Calculated properties

With transition-state theory on HSE06-D3(BJ)//r2SCAN+rVV10, we obtain for the reaction Si3H8 → SiH(SiH3)2* + H* on amorphous HfO2 with 6.7 OH/nm² (10 Pa gas pressure, 1.19 nm² cell) (remark: r2SCAN+rVV10 missed its lab check on sticking probabilities; one patch of a glass that a learned potential made; the product can fall back, so it assumes a further step that takes 1 s; with estimated vibrations) a log10 of the net rate per site in s⁻¹, ignoring competing reactions (150 °C) of -15.0, a log10 of the net rate per site in s⁻¹, ignoring competing reactions (250 °C) of -15.0, a log10 of the net rate per site in s⁻¹, ignoring competing reactions (350 °C) of -15.0 and a log10 of the net rate per site in s⁻¹, ignoring competing reactions (450 °C) of -15.0.

Calculations on the reaction Y(MeCp)3 → C18H20Y* + H* (by C-H scission, on the surface's metal atoms; Y(MeCp)3 = tris(methylcyclopentadienyl)yttrium) at a full inhibitor layer of butanethiol (bound by BuSH → C4H9S* + ½ H2; 5.6 per nm²) on clean TiN(100) (10 Pa gas pressure, 1.78 nm² cell) with transition-state theory on r2SCAN+rVV10 (remark: not checked against measurements; from a constrained structure, not a true saddle; its electronic state is in doubt; the final products' energy is unknown; the inhibitors move aside, over an unknown barrier; the reference layer relaxed to a lower form; with estimated vibrations) yield a log10 of the net rate per site in s⁻¹, ignoring competing reactions (150 °C) of -59.0, a log10 of the net rate per site in s⁻¹, ignoring competing reactions (250 °C) of -47.9 and a log10 of the net rate per site in s⁻¹, ignoring competing reactions (350 °C) of -40.4.

Calculations on the reaction Ru(tmm)(CO)3 → Ru(CO)3* + tmm* (Ru(tmm)(CO)3 = tricarbonyl(trimethylenemethane)ruthenium) at a full inhibitor layer of isopropanol (bound by iPrOH → C3H7O* + ½ H2; 3.4 per nm²), less one molecule per cell, on clean (111) surface of copper (10 Pa gas pressure, 1.48 nm² cell) with transition-state theory on rev-vdW-DF2//r2SCAN+rVV10 (remark: not checked against measurements; from a constrained structure, not a true saddle; the inhibitors move aside, over an unknown barrier; the product can fall back, so it assumes a further step that takes 1 s; the top may be a constrained point on the way into the layer; with estimated vibrations) yield a log10 of the net rate per site in s⁻¹, ignoring competing reactions (150 °C) of -12.1, a log10 of the net rate per site in s⁻¹, ignoring competing reactions (250 °C) of -12.3 and a log10 of the net rate per site in s⁻¹, ignoring competing reactions (350 °C) of -12.4.

With transition-state theory on optB88-vdW//r2SCAN+rVV10, we obtain for the reaction [C2H3O2]* + Ru(acac)2(CO)2 → [C2H3O2]Ru(acac)2(CO)* + CO (Ru(acac)2(CO)2 = bis(acetylacetonato)dicarbonylruthenium) at a full inhibitor layer of acetic acid (bound by AcOH → C2H3O2* + ½ H2; 7.6 per nm²) on bare Ru(0001) (1.57 nm² cell, gas at 10 Pa) (remark: not checked against measurements; a higher saddle may lie on the way; from a constrained structure, not a true saddle; with estimated vibrations) a log10 of the net rate per site in s⁻¹, ignoring competing reactions (150 °C) of -26.1, a log10 of the net rate per site in s⁻¹, ignoring competing reactions (250 °C) of -21.8 and a log10 of the net rate per site in s⁻¹, ignoring competing reactions (350 °C) of -18.8.